First-principles data

According to r2SCAN+U, the (001) surface of SrCo2(PO4)2 (space group P-1) (ending in Sr over O) has a surface energy γ of 0.80 J m-2. According to r2SCAN+rVV10 on a learned potential's paths, tellurium vacancy migration in Hf2Te3 (space group #148) (path: the easiest) has a migration energy ΔEm of 1.78 eV.